First-principles data

Task: estimate the r2SCAN+D3(BJ) result for TeAsCl [#12].
Answer: volume 27 Å³ per atom

Q: What does TM give for CoPtPdNi<sub>5</sub> [#123]?
A: The volume is 12 Å³ per atom.

Q: What does r²SCAN give for Ba2Mg6In [P-3m1]?
A: The volume is 30 Å³ per atom.

Q: What does PBEsol give for Sc<sub>5</sub>P<sub>4</sub>S [#139] (at 9 GPa)?
A: The volume is 17 Å³ per atom.